Computed values

trigonal YScAlN3 [P3m1], +2% uniaxial strain along [0001] / PBEsol / calculated band-gap energy: 0.28 eV
Sc3CuGaAl2Ge2 [Amm2] / r2SCAN / volume: 17.1 Å^3/atom